## Na2Mg2SbP in P4/nmm, 2 + 2 superlattice
optB88-vdW results
volume per atom: 25 Å³/atom